First-principles data

rVV10 gives Pb₃Zn₂Se₅ (space group R3m) ((0001) biaxial strain, ε = -1%) a strain energy Es of 1.269 meV per atom and an average in-plane stress (tensile positive) of -0.721 GPa.
PET-OMAD-S (machine-learned potential) predicts that α-quartz SiO₂ ((0001) biaxial strain, ε = -1%) has a strain energy Es of 0.667 meV per atom and an average in-plane stress (tensile positive) of -0.825 GPa.